According to DFT-PBEsol, Si substituting for P in Zn2PBr (I-42d) (1 in 10) has a calculated widest gap near the Fermi level of 1.335 eV and a calculated gap between filled and empty levels of 0.000 eV.
According to hybrid DFT (HSE06), a neutral Nb-on-Sc antisite in ScNbCo4 (F-43m) (24-atom cell) (remark: doubtful: the cells may be in different spin or electronic states, so their differences needn't come from the stated change) has a density of states within about 0.4 eV of the Fermi level of 0.498 states/eV per atom.
At the r²SCAN+rVV10 level, TiPdNiGa (110) (F-43m) (8.5 Å thick film) (remark: doubtful: it includes the strain energy of another functional's geometry) shows a surface energy of 1.89 J/m2.
According to DFT (LDA), TiIr2 (100) (Cmmm) (3.8 Å thick film) has a work function of 4.37 eV.
According to N12-SX, In2AlAs3 (110) (Cmc2_1) (12.4 Å thick film) has a calculated band gap of 1.86 eV.
According to vdW-DF3-opt1, TaMo2 (110) (P4/mmm) (9.0 Å thick film) (remark: doubtful) has a density of states within about 0.2 eV of the Fermi level of 0.784 states/eV per atom.
According to DFT (r2SCAN), the (110) surface of MgHfIr2 (Fm-3m) (11.2 Å film) has a work function of 4.47 eV.
At the MACE-MPA-0 (machine-learned potential) level, Mg2CdZnTe4 (Cm) shows a transverse speed of sound in a polycrystal of 1.750 km/s and an elastic Debye temperature of 180.4 K.